With rev-vdW-DF2, we obtain for SiH3 adsorbate on Ru(10-15) with a preadsorbed Me-amd density of 2.4 nm⁻² (1.69 nm² cell, Me-amd: N,N'-dimethylacetamidinate) (remark: this method missed its lab check on clean surfaces; an adsorbed state may be short-lived; the clean surface's cell may differ in width) a change in adsorption energy from the clean surface (positive if weaker) of 0.15 eV. Calculations on CH3 on Rh(211) with 1.7 hfac nm⁻² preadsorbed (1.78 nm² cell, hfac: hexafluoroacetylacetonate) with rev-vdW-DF2 (remark: this method missed its lab check on clean surfaces; the layer has a lower arrangement that the search missed; the search may have missed a lower arrangement of the layer; the clean surface's cell may differ in width) yield a change in adsorption energy from the clean surface (positive if weaker) of -0.06 eV. Calculations on Al(CH3)3(ads) on I-precovered Mo(110) with an I areal density of 5.3 × 10^14 cm⁻² (surface cell area 1.12 nm²) with r2SCAN+rVV10//rev-vdW-DF2 (remark: the same calculation in rev-vdW-DF2 missed its lab check on clean surfaces; an adsorbed state may be short-lived; it binds differently on the clean surface) yield a change in adsorption energy from the clean surface (positive if weaker) of 1.63 eV.